DFT results

In3GaP4 in I-42m, on the lattice of In3GaAs4 / DFT-r2SCAN / Hill shear modulus 35.72 GPa / isotropic Young's modulus in the Voigt–Reuss–Hill (VRH) scheme 83.88 GPa / C11 77.78 GPa / C12 25.40 GPa / C13 25.72 GPa